Computed values

## hydroxylated α-Al2O3 (0001) facet with bridge-bonded OH at a surface concentration of 15.3/nm², Al atom (in AlHO; bonded to O, and to 3 O of the surface) of the adsorbed product of the step (O)2AlCl* + H2O → (O)2Al(OH)* + HCl (earlier: AlCl3 monomer binds at O-H and loses Cl as HCl, then the grafted group loses Cl as HCl to another O-H), coverage 0.73 per nm²
r2SCAN ΔSCF on r2SCAN+rVV10 geometries results
remark: its lab check passed, but had no case like this; the product may have lower forms
Al 2p3/2 chemical shift referenced to the substrate's own Al 2p3/2 line: -0.05 eV
initial-state contribution to the Al 2p3/2 core-level shift relative to the substrate peak: -0.62 eV
relaxation contribution to the Al 2p3/2 chemical shift with respect to the substrate peak: 0.57 eV